compound & symmetry & method & remark & B0 [GPa] \\
\hline
La2Co2Pb3GeSi2 & C2, no. 5 & MACE-MPA-0 (machine-learned potential) & - & 72 \\
BaPbI & R-3m, no. 166 & SevenNet-l3i5+D3(BJ) (machine-learned potential) & - & 13 \\
Y2Ni2O5 & P42/m, no. 84 & r2SCAN & - & 174 \\
Ti4MoC4 & I4/m, no. 87 & MACE-MPA-0 (machine-learned potential) & - & 252 \\
Nb7Ru & I4/mmm, no. 139 & PET-OMat-S (machine-learned potential) & - & 189 \\
CaIrGa4 & Pmma, no. 51 & PBEsol & - & 89 \\
ordered Ta1.5Nb0.5Ru & Amm2, no. 38 & HSE06 & - & 254 \\
TaNiGa & P-62m, no. 189 & PBEsol & - & 207 \\
MnFe2PtNi4 & Amm2 & r2SCAN & - & 190 \\
Ti7Rh & Immm & MACE-MPA-0 (machine-learned potential) & - & 137 \\
Ti5TaCo4 & P4/mmm, no. 123 & MACE-MPA-0 (machine-learned potential) & - & 161 \\
V3CrFe10 & Amm2, no. 38 & MACE-MPA-0 (machine-learned potential) & - & 174 \\
ordered AlAs0.75P0.25 & Pm-3m, no. 221 & LDA & - & 94 \\
Co2PtNi9 & P-3m1, no. 164 & PBEsol & - & 236 \\
RuNi2Cu & P-6m2, no. 187 & SevenNet-l3i5 (machine-learned potential) & - & 227 \\
Tl2O6BrCl & R3m & MACE-MPA-0 (machine-learned potential) & doubtful: it relaxed to a cell whose proportions differ from the given one's by over 8% & 18 \\
CuNiCo6Al4 & I4/mmm, no. 139 & PET-OMat-S (machine-learned potential) & - & 173 \\
CuAsO2 & C2 & r2SCAN & - & 46 \\
YFe2BSi & I4mm, no. 107 & PET-OMat-S (machine-learned potential) & - & 121 \\
ScPtAl & Pnma, no. 62 & SevenNet-l3i5 (machine-learned potential) & - & 130 \\
NbIr2Cu & I4/mmm, no. 139 & PET-OMat-S (machine-learned potential) & - & 246 \\
Ti2Au2AlTl & P-4m2, no. 115 & PET-OMat-S+D3(BJ) (machine-learned potential) & - & 116 \\
chalcopyrite cadmium tin phosphide & - & PBEsol & - & 65 \\
HfNbSn & I4/mmm, no. 139 & PBEsol & - & 137 \\